Computed values

DFT (r2SCAN) predicts that YRb3P2 (Ibam, orthorhombic) has a lightest principal electron mass of 0.41 mₑ, a largest principal value of the conduction-band effective mass tensor of 0.46 mₑ, a conduction-band density of states effective mass of 0.41 mₑ, an energy separation to the next conduction band at the CBM of 0.83 eV, a minimum energy separation to the next conduction band for states near the CBM of 0.73 eV and a hole effective mass in the lightest direction of 0.58 mₑ.